Relaxed structures from a DFT study of the ligand transfer F* + SiBr(CH3)3 → Br* + SiF(CH3)3, which hands Br to a top La atom (originally bonded to 9 F) on LaF3(0001)

They can include metastable forms and reference structures, such as a clean host or a free molecule. Learned potentials proposed many of the starting structures, and made any amorphous part.

A slab (BrC3F81H9La27Si), relaxed in r2SCAN+rVV10 with the first 24 atoms held:
122
Lattice="12.3864 0 0 6.1932 10.727 0 0 0 27.5" pbc="T T F"
F 9.851 0.834 6.003
F 6.738 0.966 6.004
F 1.99 1.778 6.003
F 3.66 4.408 6.004
F 12.938 4.535 6
F 8.18 5.353 6.004
F 9.845 7.982 6
F 6.738 8.114 6.003
F 14.376 8.937 6
F 10.323 3.577 6.57
F 16.513 7.152 6.57
F 10.322 10.725 6.57
F 0 0 7.025
F 6.193 3.575 7.03
F 12.386 7.151 7.018
La 8.314 2.275 7.205
La 4.007 2.389 7.205
La 12.455 2.486 7.204
La 14.505 5.848 7.205
La 10.198 5.968 7.205
La 6.259 6.062 7.205
La 8.312 9.424 7.204
La 16.392 9.543 7.204
La 12.455 9.638 7.205
F 8.258 0.001 8.013
F 2.066 3.574 8.011
F 8.257 7.151 8.011
F 2.277 0.899 8.416
F 5.832 1.153 8.415
F 10.47 1.521 8.412
F 8.47 4.477 8.412
F 12.029 4.732 8.413
F 4.275 5.096 8.419
F 14.661 8.053 8.411
F 5.834 8.306 8.41
F 10.468 8.669 8.409
F 8.11 2.141 9.606
F 12.674 2.377 9.607
F 3.987 2.632 9.614
F 14.299 5.716 9.604
F 6.481 5.96 9.605
F 10.184 6.21 9.605
F 8.108 9.289 9.607
F 12.668 9.524 9.606
F 16.385 9.784 9.605
F 4.128 0.003 10.375
F 10.322 3.577 10.372
F 4.126 7.148 10.378
La 2.113 1.218 10.848
La 6.184 1.151 10.845
La 10.284 1.22 10.836
La 12.38 4.724 10.841
La 4.088 4.789 10.848
La 8.299 4.788 10.834
La 6.184 8.298 10.831
La 10.283 8.373 10.833
La 14.491 8.362 10.835
F 0.003 0.003 10.906
F 6.193 3.579 10.882
F 12.384 7.152 10.897
F 14.445 3.579 11.293
F 8.256 7.155 11.286
F 14.451 10.725 11.281
F 4.241 2.123 12.083
F 12.096 2.438 12.061
F 8.433 2.613 12.064
F 10.425 5.691 12.059
F 5.907 5.994 12.06
F 14.62 6.179 12.054
F 16.616 9.274 12.058
F 12.095 9.577 12.063
F 8.45 9.767 12.064
F 10.176 0.906 13.266
F 6.551 1.181 13.253
F 1.881 1.485 13.276
F 3.948 4.475 13.281
F 12.694 4.79 13.286
F 8.088 5.066 13.256
F 10.172 8.051 13.264
F 6.529 8.354 13.254
F 14.266 8.601 13.265
F 4.137 7.163 13.645
F 4.131 0.015 13.69
F 10.305 3.57 13.666
La 4.074 2.28 14.53
La 8.362 2.393 14.471
La 12.288 2.47 14.464
La 10.269 5.84 14.458
La 14.577 5.998 14.457
La 6.125 6.061 14.46
La 16.479 9.423 14.462
La 8.38 9.545 14.46
La 12.307 9.626 14.465
F 12.384 0.001 14.716
F 6.187 3.58 14.686
F 12.383 7.141 14.747
F 14.419 3.588 15.078
F 8.263 7.151 15.065
F 14.463 10.713 15.052
F 2.529 0.803 15.681
F 5.706 0.942 15.663
F 10.362 1.784 15.688
F 8.721 4.42 15.671
F 11.769 4.489 15.708
F 4.202 5.43 15.664
F 14.961 8.004 15.682
F 5.663 8.107 15.672
F 10.381 8.941 15.682
H 13.418 5.254 17.006
H 1.204 1.843 17.084
H 15.089 5.789 17.443
H 12.255 2.867 17.718
Br 4.121 2.883 17.85
C 14.165 5.332 17.801
C 13.206 2.38 17.955
Si 14.464 3.636 18.521
H 13.745 5.993 18.564
H 13.023 1.629 18.725
C 2.2 3.713 20.374
H 2.953 4.436 20.689
H 2.46 2.741 20.796
H 13.624 4.021 20.794

A slab (BrC3F81H9La27Si), relaxed in r2SCAN+rVV10 with the first 24 atoms held:
122
Lattice="12.3864 0 0 6.1932 10.727 0 0 0 27.5" pbc="T T F"
F 9.851 0.834 6.003
F 6.738 0.966 6.004
F 1.99 1.778 6.003
F 3.66 4.408 6.004
F 12.938 4.535 6
F 8.18 5.353 6.004
F 9.845 7.982 6
F 6.738 8.114 6.003
F 14.376 8.937 6
F 10.323 3.577 6.57
F 16.513 7.152 6.57
F 10.322 10.725 6.57
F 0 0 7.025
F 6.193 3.575 7.03
F 12.386 7.151 7.018
La 8.314 2.275 7.205
La 4.007 2.389 7.205
La 12.455 2.486 7.204
La 14.505 5.848 7.205
La 10.198 5.968 7.205
La 6.259 6.062 7.205
La 8.312 9.424 7.204
La 16.392 9.543 7.204
La 12.455 9.638 7.205
F 8.258 0.001 8.024
F 2.066 3.575 8.023
F 8.256 7.151 8.023
F 2.287 0.908 8.414
F 5.832 1.139 8.413
F 10.457 1.527 8.41
F 8.483 4.484 8.412
F 12.031 4.719 8.405
F 4.262 5.102 8.414
F 14.67 8.062 8.408
F 5.835 8.293 8.41
F 10.457 8.675 8.408
F 8.079 2.169 9.605
F 12.662 2.344 9.606
F 4.028 2.642 9.612
F 14.271 5.746 9.602
F 6.469 5.916 9.6
F 10.227 6.219 9.604
F 8.084 9.316 9.604
F 12.658 9.487 9.606
F 16.416 9.794 9.603
F 10.321 3.576 10.346
F 4.127 0.002 10.354
F 4.129 7.151 10.353
La 2.113 1.209 10.848
La 6.171 1.157 10.846
La 10.292 1.226 10.835
La 12.368 4.728 10.834
La 4.101 4.798 10.844
La 8.3 4.778 10.836
La 6.179 8.306 10.834
La 10.293 8.378 10.837
La 14.494 8.355 10.833
F 0.002 0.002 10.989
F 6.194 3.579 10.99
F 12.387 7.153 10.997
F 8.255 0.001 11.269
F 14.447 3.582 11.28
F 8.257 7.154 11.269
F 5.921 6.059 12.047
F 14.677 6.152 12.049
F 4.182 2.101 12.077
F 12.103 2.488 12.059
F 8.486 2.583 12.057
F 10.368 5.669 12.054
F 16.569 9.251 12.054
F 12.1 9.637 12.059
F 8.487 9.726 12.057
F 10.256 0.899 13.263
F 6.497 1.281 13.26
F 1.82 1.373 13.265
F 4.087 4.482 13.274
F 12.647 4.888 13.257
F 8.04 4.977 13.268
F 10.261 8.051 13.267
F 6.479 8.432 13.268
F 14.222 8.531 13.269
F 4.127 0.019 13.688
F 10.322 3.57 13.668
F 16.515 7.162 13.651
La 6.102 6.042 14.449
La 14.55 6.015 14.442
La 4.114 2.282 14.526
La 8.373 2.414 14.462
La 12.291 2.451 14.466
La 10.303 5.834 14.461
La 16.494 9.417 14.459
La 8.37 9.585 14.461
La 12.285 9.61 14.463
F 6.207 3.585 14.83
F 12.38 7.153 14.846
F 18.569 10.72 14.832
F 14.433 3.591 14.916
F 8.255 7.151 14.976
F 14.458 10.713 14.968
F 2.546 0.864 15.684
F 5.697 0.893 15.673
F 10.344 1.785 15.683
F 8.788 4.424 15.685
F 11.846 4.479 15.68
F 4.135 5.428 15.666
F 14.975 8.008 15.694
F 5.641 8.066 15.694
F 10.338 8.958 15.686
H 6.624 4.695 17.072
H 6.109 6.398 17.343
H 15.66 6.542 17.717
Br 3.989 2.931 17.823
C 6.306 5.43 17.814
H 7.147 5.562 18.498
Si 4.779 4.866 18.735
C 15.807 6.13 18.715
H 14.866 5.713 19.076
H 16.082 6.957 19.378
H 5.976 3.598 20.491
C 5.206 4.371 20.477
H 4.333 3.989 21.007
H 5.586 5.237 21.026

A slab (BrC3F81H9La27Si), relaxed in r2SCAN+rVV10 with the first 24 atoms held:
122
Lattice="12.3864 0 0 6.1932 10.727 0 0 0 27.5" pbc="T T F"
F 9.851 0.834 6.003
F 6.738 0.966 6.004
F 1.99 1.778 6.003
F 3.66 4.408 6.004
F 12.938 4.535 6
F 8.18 5.353 6.004
F 9.845 7.982 6
F 6.738 8.114 6.003
F 14.376 8.937 6
F 10.323 3.577 6.57
F 16.513 7.152 6.57
F 10.322 10.725 6.57
F 0 0 7.025
F 6.193 3.575 7.03
F 12.386 7.151 7.018
La 8.314 2.275 7.205
La 4.007 2.389 7.205
La 12.455 2.486 7.204
La 14.505 5.848 7.205
La 10.198 5.968 7.205
La 6.259 6.062 7.205
La 8.312 9.424 7.204
La 16.392 9.543 7.204
La 12.455 9.638 7.205
F 8.258 0.001 8.012
F 2.066 3.574 8.012
F 8.257 7.151 8.011
F 2.277 0.899 8.417
F 5.831 1.152 8.415
F 10.47 1.521 8.412
F 8.472 4.477 8.414
F 12.029 4.731 8.408
F 4.275 5.096 8.417
F 14.66 8.054 8.41
F 5.834 8.306 8.412
F 10.468 8.67 8.411
F 8.107 2.14 9.606
F 12.673 2.378 9.608
F 3.991 2.633 9.614
F 14.296 5.717 9.603
F 6.481 5.955 9.603
F 10.19 6.211 9.606
F 8.108 9.289 9.607
F 12.668 9.523 9.606
F 16.382 9.786 9.605
F 4.127 0.002 10.376
F 10.321 3.576 10.368
F 4.128 7.15 10.373
La 6.182 1.151 10.845
La 10.284 1.221 10.836
La 12.377 4.723 10.834
La 4.092 4.791 10.845
La 8.299 4.788 10.838
La 6.186 8.299 10.836
La 10.284 8.372 10.838
La 14.492 8.363 10.833
F 0.002 0.002 10.907
La 2.111 1.216 10.85
F 6.195 3.579 10.895
F 12.386 7.152 10.908
F 14.447 3.58 11.297
F 8.257 7.155 11.289
F 14.45 10.726 11.283
F 4.234 2.122 12.082
F 12.1 2.435 12.064
F 8.442 2.611 12.061
F 10.413 5.691 12.059
F 5.915 6.008 12.053
F 14.634 6.177 12.051
F 16.612 9.27 12.059
F 12.096 9.584 12.062
F 8.448 9.757 12.065
F 10.173 0.898 13.261
F 6.545 1.198 13.256
F 1.875 1.456 13.273
F 3.994 4.483 13.275
F 12.684 4.811 13.261
F 8.079 5.046 13.268
F 10.183 8.055 13.271
F 6.517 8.363 13.27
F 14.263 8.592 13.268
F 16.518 7.161 13.648
F 4.128 0.019 13.687
F 10.318 3.567 13.664
La 14.559 5.996 14.443
La 4.085 2.287 14.53
La 8.377 2.389 14.466
La 12.302 2.472 14.468
La 10.28 5.836 14.464
La 6.116 6.058 14.454
La 16.476 9.419 14.463
La 8.381 9.564 14.466
La 12.3 9.627 14.465
F 6.201 3.581 14.735
F 18.573 10.721 14.727
F 12.379 7.151 14.752
F 14.427 3.596 15.01
F 14.461 10.709 15.048
F 8.257 7.15 15.054
F 2.531 0.839 15.69
F 5.694 0.923 15.663
F 10.373 1.775 15.679
F 8.766 4.398 15.682
F 11.826 4.505 15.683
F 4.164 5.421 15.665
F 14.961 7.986 15.692
F 5.637 8.092 15.695
F 10.369 8.955 15.687
H 6.61 4.68 17.026
H 6.172 6.392 17.364
H 15.694 6.532 17.708
Br 4.009 2.93 17.842
C 6.341 5.402 17.8
H 7.206 5.477 18.463
Si 4.814 4.865 18.738
C 15.854 6.141 18.713
H 14.915 5.741 19.1
H 16.149 6.979 19.353
H 6.005 3.597 20.499
C 5.248 4.382 20.482
H 4.372 4.02 21.023
H 5.646 5.247 21.019

A slab (BrC3F81H9La27Si), relaxed in r2SCAN+rVV10 with the first 24 atoms held:
122
Lattice="12.3864 0 0 6.1932 10.727 0 0 0 27.5" pbc="T T F"
F 9.851 0.834 6.003
F 6.738 0.966 6.004
F 1.99 1.778 6.003
F 3.66 4.408 6.004
F 12.938 4.535 6
F 8.18 5.353 6.004
F 9.845 7.982 6
F 6.738 8.114 6.003
F 14.376 8.937 6
F 10.323 3.577 6.57
F 16.513 7.152 6.57
F 10.322 10.725 6.57
F 0 0 7.025
F 6.193 3.575 7.03
F 12.386 7.151 7.018
La 8.314 2.275 7.205
La 4.007 2.389 7.205
La 12.455 2.486 7.204
La 14.505 5.848 7.205
La 10.198 5.968 7.205
La 6.259 6.062 7.205
La 8.312 9.424 7.204
La 16.392 9.543 7.204
La 12.455 9.638 7.205
F 14.452 3.583 8.001
F 8.264 7.148 8.007
F 14.445 10.722 8.01
F 2.255 0.9 8.429
F 5.828 1.154 8.424
F 10.485 1.507 8.407
F 8.482 4.471 8.422
F 12.029 4.733 8.409
F 4.272 5.098 8.422
F 14.651 8.05 8.412
F 5.843 8.324 8.394
F 10.475 8.672 8.404
F 8.144 2.108 9.597
F 12.681 2.43 9.619
F 3.934 2.63 9.61
F 14.289 5.728 9.619
F 6.491 5.993 9.58
F 10.229 6.208 9.612
F 8.148 9.269 9.606
F 12.645 9.504 9.633
F 16.354 9.76 9.601
F 4.115 0.03 10.397
F 10.315 3.556 10.414
F 4.144 7.146 10.383
F 0.013 -0.001 10.74
F 6.188 3.575 10.723
La 6.193 1.159 10.849
La 10.285 1.195 10.823
La 12.365 4.725 10.842
La 4.091 4.779 10.838
La 8.289 4.793 10.841
La 6.207 8.3 10.797
La 10.291 8.392 10.83
La 14.509 8.354 10.837
La 2.094 1.241 10.88
F 12.394 7.162 10.982
F 8.287 7.149 11.231
F 14.443 3.606 11.331
F 14.427 10.705 11.259
F 5.953 5.91 12.014
F 4.286 2.181 12.075
F 12.139 2.342 12.086
F 8.325 2.635 12.055
F 10.416 5.653 12.072
F 14.68 6.197 12.071
F 16.683 9.308 12.063
F 12.013 9.636 12.118
F 8.42 9.809 12.09
F 6.7 8.13 13.147
F 9.916 0.871 13.169
F 6.469 1.208 13.305
F 2.015 1.633 13.346
F 4.068 4.553 13.317
F 12.689 4.823 13.281
F 8.125 5.041 13.294
F 10.121 8.021 13.27
F 14.252 8.631 13.277
F 10.355 3.492 13.683
F 16.567 7.263 13.655
F 3.994 0.027 13.871
F 6.201 10.707 14.132
La 6.128 6.067 14.408
La 4.143 2.346 14.517
La 8.383 2.364 14.456
La 12.405 2.473 14.504
La 10.32 5.779 14.474
La 14.6 6.086 14.451
La 8.285 9.372 14.484
La 16.452 9.549 14.48
La 12.234 9.636 14.507
F 6.242 3.606 14.701
F 12.392 7.157 14.771
F 14.516 3.731 15.024
F 8.283 7.025 15.131
F 14.373 10.724 15.105
F 5.893 8.343 15.532
F 10.477 1.455 15.555
F 5.639 0.925 15.723
F 8.854 4.293 15.716
F 11.837 4.461 15.727
F 4.231 5.625 15.704
F 15.003 8.055 15.715
F 10.334 8.856 15.701
Br 1.968 0.916 16.538
F 4.377 3.22 16.899
H 14.162 4.336 17.617
H 15.01 5.905 17.663
H 5.476 6.082 17.886
H 6.514 4.673 18.192
C 14.892 4.941 18.163
Si 4.129 4.051 18.297
C 5.591 5.18 18.489
H 14.476 5.133 19.155
H 3.265 2.033 19.406
H 5.712 5.488 19.53
H 5.017 2.148 19.585
C 4.09 2.725 19.59
H 3.962 3.149 20.588

A slab (BrC3F81H9La27Si), relaxed in r2SCAN+rVV10 with the first 24 atoms held:
122
Lattice="12.3864 0 0 6.1932 10.727 0 0 0 27.5" pbc="T T F"
F 9.851 0.834 6.003
F 6.738 0.966 6.004
F 1.99 1.778 6.003
F 3.66 4.408 6.004
F 12.938 4.535 6
F 8.18 5.353 6.004
F 9.845 7.982 6
F 6.738 8.114 6.003
F 14.376 8.937 6
F 10.323 3.577 6.57
F 16.513 7.152 6.57
F 10.322 10.725 6.57
F 0 0 7.025
F 6.193 3.575 7.03
F 12.386 7.151 7.018
La 8.314 2.275 7.205
La 4.007 2.389 7.205
La 12.455 2.486 7.204
La 14.505 5.848 7.205
La 10.198 5.968 7.205
La 6.259 6.062 7.205
La 8.312 9.424 7.204
La 16.392 9.543 7.204
La 12.455 9.638 7.205
F 14.452 3.583 8.001
F 8.264 7.148 8.006
F 14.444 10.722 8.01
F 2.253 0.899 8.43
F 5.828 1.153 8.424
F 10.486 1.506 8.404
F 8.482 4.472 8.424
F 12.029 4.733 8.408
F 4.274 5.1 8.423
F 14.651 8.049 8.41
F 5.843 8.324 8.395
F 10.476 8.673 8.404
F 8.144 2.105 9.594
F 12.679 2.432 9.618
F 3.935 2.632 9.608
F 14.289 5.729 9.619
F 6.492 5.993 9.582
F 10.23 6.209 9.612
F 8.151 9.265 9.606
F 12.645 9.503 9.634
F 16.351 9.76 9.6
F 4.113 0.032 10.397
F 10.315 3.556 10.415
F 4.147 7.145 10.385
F 6.19 3.574 10.719
F 6.207 10.724 10.726
La 6.193 1.158 10.845
La 10.288 1.193 10.819
La 12.366 4.725 10.842
La 4.094 4.778 10.841
La 8.288 4.794 10.843
La 6.21 8.299 10.801
La 10.292 8.392 10.83
La 14.511 8.352 10.836
La 2.091 1.241 10.88
F 12.395 7.162 10.984
F 8.288 7.148 11.234
F 14.445 3.607 11.33
F 14.427 10.705 11.256
F 8.324 2.632 12.047
F 5.955 5.906 12.02
F 4.287 2.187 12.072
F 12.145 2.334 12.086
F 10.415 5.653 12.07
F 14.685 6.196 12.071
F 16.69 9.312 12.062
F 12.009 9.636 12.118
F 8.414 9.81 12.09
F 9.917 0.871 13.162
F 6.7 8.123 13.153
F 6.463 1.212 13.304
F 2.019 1.633 13.343
F 4.081 4.556 13.33
F 12.692 4.82 13.275
F 8.123 5.029 13.304
F 10.111 8.018 13.266
F 14.251 8.641 13.262
F 10.364 3.491 13.674
F 16.564 7.27 13.656
F 3.998 0.022 13.871
F 6.207 10.709 14.135
La 8.39 2.364 14.439
La 6.11 6.066 14.425
La 4.142 2.34 14.512
La 12.414 2.477 14.507
La 10.318 5.781 14.469
La 14.597 6.089 14.454
La 8.286 9.366 14.486
La 12.241 9.635 14.506
La 16.453 9.555 14.48
F 6.248 3.604 14.717
F 12.387 7.159 14.753
F 14.52 3.731 15.02
F 8.182 0.009 15.1
F 8.278 7.014 15.138
F 10.482 1.451 15.548
F 5.89 8.346 15.537
F 5.646 0.921 15.73
F 8.878 4.27 15.725
F 11.84 4.473 15.717
F 4.194 5.658 15.723
F 14.971 8.084 15.696
F 10.341 8.845 15.698
Br 1.994 0.911 16.534
F 4.435 3.215 16.876
H 7.085 4.71 17.133
H 5.855 5.95 17.556
C 6.357 5.036 17.883
H 6.69 1.818 18.299
Si 5.119 3.711 18.283
H 3.242 5.2 18.801
H 6.935 5.287 18.777
C 5.913 2.188 18.972
H 5.175 1.391 19.087
C 3.708 4.346 19.296
H 2.948 3.574 19.432
H 6.369 2.377 19.946
H 4.042 4.671 20.283

A slab (BrF80La27), relaxed in r2SCAN+rVV10 with the first 24 atoms held:
108
Lattice="12.3864 0 0 6.1932 10.727 0 0 0 27.5" pbc="T T F"
F 9.851 0.834 6.003
F 6.738 0.966 6.004
F 1.99 1.778 6.003
F 3.66 4.408 6.004
F 12.938 4.535 6
F 8.18 5.353 6.004
F 9.845 7.982 6
F 6.738 8.114 6.003
F 14.376 8.937 6
F 10.323 3.577 6.57
F 16.513 7.152 6.57
F 10.322 10.725 6.57
F 0 0 7.025
F 6.193 3.575 7.03
F 12.386 7.151 7.018
La 8.314 2.275 7.205
La 4.007 2.389 7.205
La 12.455 2.486 7.204
La 14.505 5.848 7.205
La 10.198 5.968 7.205
La 6.259 6.062 7.205
La 8.312 9.424 7.204
La 16.392 9.543 7.204
La 12.455 9.638 7.205
F 14.452 3.582 8.003
F 8.264 7.148 8.008
F 14.444 10.723 8.01
F 2.254 0.9 8.425
F 5.83 1.154 8.421
F 10.484 1.507 8.406
F 8.481 4.471 8.423
F 12.031 4.733 8.409
F 4.273 5.099 8.414
F 14.65 8.049 8.413
F 5.843 8.323 8.396
F 10.476 8.672 8.404
F 8.143 2.109 9.597
F 12.677 2.425 9.617
F 3.941 2.629 9.605
F 14.293 5.728 9.621
F 6.486 5.986 9.583
F 10.229 6.208 9.611
F 8.148 9.271 9.606
F 12.648 9.507 9.633
F 16.352 9.762 9.605
F 4.116 0.026 10.395
F 10.316 3.557 10.412
F 4.145 7.149 10.378
F 6.188 3.57 10.737
F 6.202 10.723 10.741
La 6.198 1.152 10.84
La 10.287 1.197 10.825
La 12.368 4.723 10.844
La 4.094 4.785 10.829
La 8.288 4.79 10.844
La 6.21 8.296 10.804
La 10.293 8.389 10.831
La 14.51 8.354 10.844
La 2.089 1.234 10.869
F 12.396 7.159 10.975
F 8.289 7.146 11.229
F 14.447 3.602 11.319
F 14.431 10.706 11.258
F 5.95 5.914 12.023
F 4.283 2.165 12.065
F 12.139 2.338 12.088
F 8.334 2.633 12.055
F 10.418 5.652 12.073
F 14.687 6.206 12.082
F 16.689 9.292 12.075
F 12.023 9.627 12.118
F 8.413 9.807 12.087
F 9.916 0.862 13.17
F 6.703 8.127 13.152
F 6.468 1.213 13.3
F 2.013 1.632 13.325
F 4.067 4.537 13.282
F 12.705 4.815 13.274
F 8.117 5.03 13.297
F 10.115 8.021 13.264
F 14.265 8.652 13.281
F 10.364 3.492 13.682
F 4.185 7.245 13.692
F 4.003 0.025 13.842
F 6.209 10.71 14.161
La 6.129 6.06 14.431
La 4.138 2.346 14.461
La 8.39 2.37 14.459
La 12.412 2.474 14.511
La 10.325 5.784 14.473
La 14.608 6.071 14.469
La 8.29 9.373 14.484
La 16.451 9.548 14.493
La 12.239 9.648 14.509
F 6.231 3.595 14.729
F 12.4 7.167 14.743
F 14.531 3.718 15.014
F 8.172 0.006 15.117
F 8.29 7.026 15.13
F 5.897 8.339 15.531
F 10.479 1.457 15.551
F 5.603 0.976 15.714
F 8.864 4.297 15.707
F 11.855 4.477 15.709
F 4.238 5.473 15.695
F 15.011 8.046 15.711
F 10.347 8.862 15.69
Br 2.072 0.955 16.509
